Calculated properties

[PBEsol on HSE06 geometries] bixbyite In2O3, N–vacancy complex (N_O–V_In), charge 0, spin 1, on the In site with 6 O at a mean 2.19 Å, about C1 symmetry, nucleus: In with 6 O at 2.12 to 2.22 Å, 4.91 Å from the atom with the most spin: quadrupole coupling eQVzz/h of ¹¹⁵In = -105 MHz, net spin on the atom (in its Voronoi cell) = 0.003 electrons
[HSE] ZnGaInO4 in P2/m, substitutional Rh on the Ga site, Ga and Zn ordered in rows, charge -1, spin 1/2, about Cs symmetry, nucleus: In with 6 O at 2.15 to 2.23 Å, 3.63 Å from the atom with the most spin, mean of 2 alike: quadrupole coupling eQVzz/h of ¹¹⁵In = 172 MHz, field-gradient asymmetry η = 0.57, net spin on the atom (in its Voronoi cell) = 0.000 electrons